At the PBE0-D3(BJ)//ωB97X-D3(BJ) level, the electron-induced dipolar dissociation of gaseous MoCl5(NiPr2) into Cl⁻ and MoCl4(NiPr2)⁺ (remark: not checked against measurements) shows a minimum energy thermochemically required for the reaction at 0 K of 5.54 eV.

According to CCSD(T)//ωB97X-D3(BJ), the gas-phase dissociative ionization e⁻ + AsMe2(OiPr) → AsMe2⁺ + OiPr + 2 e⁻ (remark: not checked against measurements) has a minimum energy thermochemically required for the reaction at 0 K of 11.10 eV.

At the PBE0-D3(BJ)//ωB97X-D3(BJ) level, the gas-phase dissociative ionization e⁻ + CrO2(NMe2)2 → CrO(NMe2)2 + O⁺ + 2 e⁻ (remark: not checked against measurements; the double hybrid and the other functionals disagree) shows a minimum energy thermochemically required for the reaction at 0 K of 18.52 eV.

According to B2GP-PLYP-D3(BJ)//ωB97X-D3(BJ), the gas-phase dissociative electron attachment e⁻ + AsH(OiPr)2 → As(OiPr)2⁻ + H (remark: not checked against measurements) has a minimum energy thermochemically required for the reaction at 0 K of 1.87 eV.

According to r²SCAN-D4//ωB97X-D3(BJ), the gas-phase dissociative electron attachment e⁻ + Pt(OH)(Me-amd) → Pt(Me-amd) + OH⁻ (Me-amd: N,N'-dimethylacetamidinato) (remark: not checked against measurements) has a minimum energy thermochemically required for the reaction at 0 K of 2.74 eV.

At the PBE0-D3(BJ)//ωB97X-D3(BJ) level, the gas-phase dissociative ionization e⁻ + Mg(SiMe3)Cl → MgCl⁺ + SiMe3 + 2 e⁻ (remark: not checked against measurements) shows a minimum energy thermochemically required for the reaction at 0 K of 10.14 eV.

According to CCSD(T)//ωB97X-D3(BJ), the gas-phase dissociative ionization e⁻ + SiBr(NMe2)2 → SiBr(NMe2)⁺ + NMe2 + 2 e⁻ (remark: not checked against measurements) has a minimum energy thermochemically required for the reaction at 0 K of 10.45 eV.

At the ωB97M-V//ωB97X-D3(BJ) level, the gas-phase dissociative ionization e⁻ + SeCl(SMe) → SeCl + SMe⁺ (rearranged) + 2 e⁻ (remark: not checked against measurements) shows a minimum energy thermochemically required for the reaction at 0 K of 10.25 eV.

According to PBE0-D3(BJ)//ωB97X-D3(BJ), the gas-phase dissociative electron attachment e⁻ + Mn(NH2)(CO)3 → Mn(CO)3 + NH2⁻ (remark: not checked against measurements; the double hybrid and the other functionals disagree) has a minimum energy thermochemically required for the reaction at 0 K of 2.50 eV.

At the ωB97M-V//ωB97X-D3(BJ) level, the gas-phase dissociative electron attachment e⁻ + AsMe2(NEt2) → AsMe2⁻ + NEt2 (remark: not checked against measurements) shows a minimum energy thermochemically required for the reaction at 0 K of 1.72 eV.

According to CCSD(T)//ωB97X-D3(BJ), the gas-phase dissociative ionization e⁻ + Se(NH2)(NHtBu) → Se(NHtBu)⁺ + NH2 + 2 e⁻ (remark: not checked against measurements) has a minimum energy thermochemically required for the reaction at 0 K of 9.88 eV.

According to CCSD(T)//ωB97X-D3(BJ), the gas-phase dissociative electron attachment e⁻ + YEt2(NH2) → YEt(NH2)⁻ + C2H5 (remark: not checked against measurements) has a minimum energy thermochemically required for the reaction at 0 K of 1.74 eV.

At the ωB97M-V//ωB97X-D3(BJ) level, the gas-phase DI process e⁻ + NbCl5(C4H8O) → NbCl4(C4H8O)⁺ + Cl + 2 e⁻ (thf: tetrahydrofuran) (remark: not checked against measurements) shows a minimum energy thermochemically required for the reaction at 0 K of 10.00 eV.

According to CCSD(T)//ωB97X-D3(BJ), the gas-phase dissociative ionization e⁻ + FeCp(NH2) → FeCp + NH2⁺ + 2 e⁻ (remark: not checked against measurements; a ground state's spin is unsure) has a minimum energy thermochemically required for the reaction at 0 K of 14.81 eV.

According to B2GP-PLYP-D3(BJ)//ωB97X-D3(BJ), the gas-phase dissociative ionization e⁻ + MgH(NEt2) → Mg(NEt2) + H⁺ + 2 e⁻ (remark: not checked against measurements) has a minimum energy thermochemically required for the reaction at 0 K of 16.50 eV.

At the PBE0-D3(BJ)//ωB97X-D3(BJ) level, the gas-phase ion-pair formation e⁻ + Mo(CO)5(SMe2) → Mo(CO)5⁻ + Me2S⁺ + e⁻ (remark: not checked against measurements) shows a minimum energy thermochemically required for the reaction at 0 K of 7.85 eV.